Simulation summary

Crystal, Space group, Method, Exfoliation energy [meV/Å²]
MgV2F12, "P21, no. 4", r2SCAN+U+rVV10, 13.2